| compound | symmetry | method | energy above hull [meV/atom] | cohesive energy [eV/atom] | density [g/cm³] | formation energy with spin-orbit coupling [eV/atom] |
|---|---|---|---|---|---|---|
| Cs2Hg2F7 | P-1 | r2SCAN meta-GGA | 22 | 2.80 | 5.86 | -2.032 |